Computed values

Within RPA@r²SCAN, CsNaAsH (P3m1) is found to have a formation energy per atom of -0.45 eV per atom.